First-principles data

Calculations on WMoS3Se (P3m1) with MACE-MPA-0 (machine-learned potential) (remark: doubtful: it includes the strain energy of another functional's geometry) yield an E_f of -0.7 eV per atom.
With GGA-PBE, we obtain for ordered KBr₀.₅Cl₀.₅ (No. 123) an E_f of -1.9 eV per atom.
Calculations on GdAuSb₂ (No. 129) with MACE-MPA-0 (machine-learned potential) yield an E_f of -0.7 eV per atom.
With GGA-PBEsol, we obtain for NbSi₇C₈ (No. 156) an E_f of -0.2 eV per atom.
Experiment gives LiTaO3 (hexagonal, R3c) a formation enthalpy of -1419.2 kJ/mol (298 K). With MACE-MPA-0 (machine-learned potential), we obtain for LiTaO3 (Pnma) an E_f of -2.8 eV per atom.
With SCAN, we obtain for LuInO3 (R-3c) (remark: doubtful: it includes the strain energy of another functional's geometry) an E_f of -2.7 eV per atom.
Experiment gives Ca2SiO4 (Pnma) a formation enthalpy of -539 kcal/mol (γ, single crystal, 298 K). With SevenNet-0 (machine-learned potential), we obtain for gamma-Ca2SiO4 (Pnma) an E_f of -3.1 eV per atom.
Calculations on WV3O8 (C2/m) with r²SCAN yield an E_f of -2.6 eV per atom.
With r²SCAN, we obtain for ZrV₂N₃ (No. 139) an E_f of -1.3 eV per atom.
With PBE+U, we obtain for Mn4PdO5 (P2/m) an E_f of -1.6 eV per atom.
Calculations on InAlO₃ (No. 155) with GGA-PBE yield an E_f of -2.2 eV per atom.
Calculations on ZnSiCl₆ (No. 143) with PBEsol+D3(BJ) (remark: doubtful: it includes the strain energy of another functional's geometry) yield an E_f of -1.1 eV per atom.